Calculated properties

[PET-OMat-S (machine-learned potential)] TlGeI3 [R3m, no. 160]: elastic constant C11 = 15.35 GPa, elastic constant C12 = 6.58 GPa, elastic constant C13 = 2.64 GPa, elastic constant C33 = 7.56 GPa, elastic constant C44 = -0.89 GPa
[vdW-DF-cx] AgNiAsCl [R3m, no. 160], ε_biax = +0.75% in the (0001) plane: calculated band gap = 0.00 eV
[r2SCAN] CaYCo4O7 [C2, no. 5]: net magnetic moment = 0.00 μB/atom
[MACE-MPA-0 (machine-learned potential)] Fe5CoTe6 [P-3m1, no. 164]: lowest optical phonon at the zone centre (negative if imaginary) = 48.97 cm⁻¹